Calculated properties

## InAlN2 (Cm)
HSE06 results
calculated E_g: 2.35 eV
measured: Al0.5In0.5N (alloy, wurtzite, P63mc): optical gap = 2.56 eV (film, sputtered on sapphire, degenerate n-type 10^20-10^21 cm-3, Burstein-Moss shifted)

## Bi3SbTe6 (Pm), +4.5% biaxial strain in the (001) plane
MACE-MPA-0+D3(BJ) (machine-learned potential) results
volume per atom: 34.2 Å^3/atom

## Y3ScAl2N6 (Pmmm)
PBEsol results
m_h* (harmonic average over directions): 0.298 m₀

## Sn3SiO8 (Immm), +0.75% isotropic strain within the (001) plane
rigid-ion Morse (force field) results
volume per atom: 11.2 Å^3/atom